DFT results

Compound  Space group  Case  Theory  Remark  Result
thortveitite-type Sc$_2$Ge$_2$O$_7$  -  missing O atom (v$_{O}$), 2c (0, 0, 0.5)  DD-RSH-CAM  The perfect crystal gains by a distortion that a defect or a carrier set off in another calculation, so it is probably unstable at 0 K, and these numbers are for the undistorted form  (+2/0) level relative to the valence band maximum 4.53 eV; (+2/0) level's depth below the conduction band minimum 3.51 eV
TlCd(NO$_2$)$_3$  R3  H interstitial defect (H$_{i}$)  r2SCAN with HSE06 band edges  -  (+1/0) level relative to the valence band maximum 1.96 eV; donor ionization energy (+1/0) 1.90 eV; acceptor ionization energy (0/-1) 2.41 eV; (0/-1) level's depth below the conduction band minimum 1.45 eV
defect chalcopyrite ZnGa$_2$Se$_4$  I$\bar{4}$  N dopant on a Se site (N$_{Se}$)  r2SCAN with HSE06 band edges  further charges may be stable  acceptor ionization energy (0/-1) 0.85 eV; (0/-1) level's depth below the conduction band minimum 1.66 eV
Zn3WN4  Pmn21  interstitial H  HSE06  -  (+1/-1) level relative to the valence band maximum 2.69 eV; (+1/-1) level's depth below the conduction band minimum 1.16 eV
TeSe$_5$  C2  H interstitial defect (H$_{i}$)  r2SCAN+rVV10 with HSE06 band edges  -  (+1/-1) level relative to the valence band maximum 0.70 eV; (+1/-1) level's depth below the conduction band minimum 0.68 eV
MgAl$_2$TiO$_6$  R3  Nb dopant on a Ti site (Nb$_{Ti}$)  HSE06  -  (+1/0) level relative to the valence band maximum 4.20 eV; donor ionization energy (+1/0) 1.04 eV
3R-LaCuO$_2$  -  missing O atom (v$_{O}$)  DD-RSH-CAM  further charges may be stable  (+2/+1) level relative to the valence band maximum 1.79 eV; (+2/+1) level's depth below the conduction band minimum 2.98 eV; (+1/0) level relative to the valence band maximum 2.35 eV; donor ionization energy (+1/0) 2.42 eV
ZnAlPSe  R3m  P on the Se site (P$_{Se}$)  r2SCAN with HSE06 band edges  -  acceptor ionization energy (0/-1) 0.28 eV; (0/-1) level's depth below the conduction band minimum 2.63 eV
SrCa$_2$P$_2$  P$\bar{3}$m1  missing P atom (v$_{P}$)  DD-RSH-CAM  further charges may be stable  (+3/+2) level relative to the valence band maximum 0.13 eV; (+3/+2) level's depth below the conduction band minimum 2.55 eV; (+2/+1) level relative to the valence band maximum 1.09 eV; (+2/+1) level's depth below the conduction band minimum 1.59 eV
CdGaAsS  R3m  H interstitial defect (H$_{i}$)  HSE06  -  (+1/0) level relative to the valence band maximum 1.39 eV; donor ionization energy (+1/0) 0.00 eV
zinc blende AlP  -  Al interstitial (Al$_{i}$)  HSE06  -  (+3/+2) level relative to the valence band maximum 0.88 eV; (+3/+2) level's depth below the conduction band minimum 1.41 eV; (+2/+1) level relative to the valence band maximum 1.80 eV; (+2/+1) level's depth below the conduction band minimum 0.49 eV; (+1/0) level relative to the valence band maximum 2.24 eV; donor ionization energy (+1/0) 0.05 eV
Mg$_2$SnSiP$_4$  I$\bar{4}$  missing P atom (v$_{P}$)  r2SCAN with HSE06 band edges  -  (+3/+2) level relative to the valence band maximum 0.07 eV; (+3/+2) level's depth below the conduction band minimum 2.27 eV; (+2/+1) level relative to the valence band maximum 0.13 eV; (+2/+1) level's depth below the conduction band minimum 2.21 eV; (+1/0) level relative to the valence band maximum 1.21 eV; donor ionization energy (+1/0) 1.13 eV
CsSmSiS4  P212121  Si vacancy  r2SCAN+rVV10 with HSE06 band edges  4f levels left out  (+2/0) level relative to the valence band maximum 1.16 eV; (+2/0) level's depth below the conduction band minimum 2.66 eV; (0/-2) level relative to the valence band maximum 2.24 eV; (0/-2) level's depth below the conduction band minimum 1.58 eV; (-2/-4) level relative to the valence band maximum 3.30 eV; (-2/-4) level's depth below the conduction band minimum 0.52 eV
stannite CuZn$_2$InS$_4$  -  missing In atom (v$_{In}$)  r2SCAN with HSE06 band edges  -  acceptor ionization energy (0/-1) 0.32 eV; (0/-1) level's depth below the conduction band minimum 1.72 eV; (-1/-2) level relative to the valence band maximum 1.25 eV; (-1/-2) level's depth below the conduction band minimum 0.79 eV; (-2/-3) level relative to the valence band maximum 1.74 eV; (-2/-3) level's depth below the conduction band minimum 0.30 eV
wurtzite AlN  P63mc  interstitial H next to interstitial N  HSE06  -  (+2/+1) level relative to the valence band maximum 0.43 eV; (+2/+1) level's depth below the conduction band minimum 5.17 eV; (+1/0) level relative to the valence band maximum 1.91 eV; donor ionization energy (+1/0) 3.69 eV; (0/-2) level relative to the valence band maximum 4.42 eV; (0/-2) level's depth below the conduction band minimum 1.18 eV
CuGa$_3$As$_2$Se$_2$  P$\bar{4}$m2  Cu on the Ga site (Cu$_{Ga}$), Wyckoff 1d, x = 0, y = 0, z = 0.5  HSE06  further charges may be stable  acceptor ionization energy (0/-1) 0.05 eV; (0/-1) level's depth below the conduction band minimum 0.92 eV; (-1/-2) level relative to the valence band maximum 0.20 eV; (-1/-2) level's depth below the conduction band minimum 0.77 eV
Rb$_6$InP$_3$S$_{14}$  C2/c  H interstitial defect (H$_{i}$)  r2SCAN+rVV10 with HSE06 band edges  -  (+1/0) level relative to the valence band maximum 1.79 eV; donor ionization energy (+1/0) 1.27 eV; acceptor ionization energy (0/-1) 1.87 eV; (0/-1) level's depth below the conduction band minimum 1.19 eV
rutile GeO2  P42/mnm  F on O's site next to N on O's site  HSE06  -  (+1/0) level relative to the valence band maximum 1.68 eV; donor ionization energy (+1/0) 2.06 eV
Ba$_3$Hf$_2$O$_7$  I4/mmm  Nb dopant on a Hf site (Nb$_{Hf}$)  DD-RSH-CAM  -  (+1/0) level relative to the valence band maximum 4.33 eV; donor ionization energy (+1/0) 2.07 eV; acceptor ionization energy (0/-1) 5.23 eV; (0/-1) level's depth below the conduction band minimum 1.18 eV; (-1/-2) level relative to the valence band maximum 5.79 eV; (-1/-2) level's depth below the conduction band minimum 0.62 eV
Cu$_2$GaAlTe$_4$  I$\bar{4}$  missing Cu atom (v$_{Cu}$), 2c (0, 0.5, 0.25)  DD-RSH-CAM  -  acceptor ionization energy (0/-1) 0.04 eV; (0/-1) level's depth below the conduction band minimum 1.86 eV
Ca4(CN2)N2  Pnma  interstitial N  r2SCAN with HSE06 band edges  -  (+2/+1) level relative to the valence band maximum 0.26 eV; (+2/+1) level's depth below the conduction band minimum 2.52 eV; (+1/0) level relative to the valence band maximum 1.01 eV; donor ionization energy (+1/0) 1.77 eV; acceptor ionization energy (0/-1) 1.77 eV; (0/-1) level's depth below the conduction band minimum 1.01 eV
MgCd3O4  Pmmm  interstitial Cd  HSE06  further charges may be stable  (+2/+1) level relative to the valence band maximum 1.27 eV; (+2/+1) level's depth below the conduction band minimum 0.01 eV; (+1/0) level relative to the valence band maximum 1.29 eV; donor ionization energy (+1/0) 0.00 eV
wurtzite ZnO  P6$_3$mc  missing O atom (v$_{O}$)  PBE0  -  (+2/0) level relative to the valence band maximum 2.00 eV
zinc blende ZnS  -  Si dopant on a S site (Si$_{S}$)  HSE06  -  (-1/-2) level relative to the valence band maximum 2.68 eV; (-1/-2) level's depth below the conduction band minimum 0.70 eV